compound & space group & expt. & functional & result \\
\hline
Y$_4$P$_3$ & Pm$\bar{3}$m, #221 & - & r²SCAN & mass density 4.21 g/cc; ΔE vs. competing phases 68 meV atom⁻¹; E$_{coh}$ 5.35 eV/atom; total density of states (TDOS) at E$_F$ 0.66 per eV per atom \\
NiZrSe2 & P21/m & - & r²SCAN & mass density 6.48 g/cc; E$_{coh}$ 4.96 eV/atom; total density of states (TDOS) at E$_F$ 0.089 per eV per atom \\
Ga$_2$Rh$_2$Sr & Fddd, #70 & - & r²SCAN & mass density 7.06 g/cc; ΔE vs. competing phases -54 meV atom⁻¹; E$_{coh}$ 4.44 eV/atom; total density of states (TDOS) at E$_F$ 0.02 per eV per atom \\
InMgLi$_2$ & Fm$\bar{3}$m, #225 & - & r²SCAN & mass density 3.41 g/cc; ΔE vs. competing phases 26 meV atom⁻¹; E$_{coh}$ 2.09 eV/atom; total density of states (TDOS) at E$_F$ 0.29 per eV per atom \\
BiAgO$_2$ & R$\bar{3}$m, #166 & - & r²SCAN & mass density 7.87 g/cc \\
CrBaH$_4$ & P4/mmm, #123 & - & r²SCAN & mass density 4.42 g/cc; ΔE vs. competing phases 116 meV atom⁻¹; E$_{coh}$ 2.78 eV/atom; total density of states (TDOS) at E$_F$ 0.23 per eV per atom \\
PdCaBN & P4/nmm, #129 & - & r²SCAN & mass density 5.28 g/cc; ΔE vs. competing phases 11 meV atom⁻¹; E$_{coh}$ 5.33 eV/atom; total density of states (TDOS) at E$_F$ 0.09 per eV per atom \\
K$_3$BAs$_2$ & C2/c, #15 & density = 2.468 g/cm³ (monoclinic, calculated from X-ray cell) & r²SCAN & mass density 2.48 g/cc; ΔE vs. competing phases -27 meV atom⁻¹; E$_{coh}$ 2.92 eV/atom \\
niobium dioxyfluoride & Cm, #8 & NbO2F (Pm-3m): density = 4 g/cm³ & r²SCAN & mass density 3.64 g/cc; E$_{coh}$ 6.30 eV/atom \\
LiKSeO$_3$ & Cc, #9 & - & r²SCAN & mass density 2.80 g/cc; ΔE vs. competing phases 58 meV atom⁻¹; E$_{coh}$ 3.84 eV/atom \\
SbBr$_2$ & I4/mcm, #140 & - & r²SCAN+rVV10 & mass density 5.11 g/cc; ΔE vs. competing phases 128 meV atom⁻¹; E$_{coh}$ 2.38 eV/atom; total density of states (TDOS) at E$_F$ 0.08 per eV per atom \\
Cu$_2$SrO$_4$ & Ibam, #72 & - & r²SCAN & mass density 4.79 g/cc; E$_{coh}$ 4.45 eV/atom \\
SrNiCuGe & R3m & - & GGA-PBEsol & mass density 6.09 g/cc; total density of states (TDOS) at E$_F$ 0.51 per eV per atom \\
LaICl2 & P21/m & - & r²SCAN+rVV10 & mass density 4.74 g/cc; ΔE vs. competing phases -8 meV atom⁻¹; E$_{coh}$ 4.59 eV/atom \\
NbOBrCl & C2 & - & r²SCAN+rVV10 & mass density 4.35 g/cc; E$_{coh}$ 5.06 eV/atom \\
Mn2NH & P-3m1 & - & r²SCAN & mass density 6.11 g/cc; ΔE vs. competing phases 79 meV atom⁻¹; E$_{coh}$ 3.70 eV/atom; total density of states (TDOS) at E$_F$ 0.20 per eV per atom \\